## gaseous W(NtBu)2(NEt2)2
PBE0-D3(BJ) results
minimum W-N distance from the central atom to a ligand: 1.759 Å
longest W-N bond length, centre to ligand: 1.958 Å
IAO charge on the central W: 1.48 e
central-atom W charge from Bader charge analysis: 2.55 e

## gaseous [W(NH2)5]2
PBE0-D3(BJ) results
remark: a ground state's spin is unsure
minimum W-N distance from the central atom to a ligand: 1.970 Å
longest W-N bond length, centre to ligand: 2.216 Å
IAO charge on the central W: 1.65 e
central-atom W charge from Bader charge analysis: 2.66 e
d(M···M), M = central atom: 3.561 Å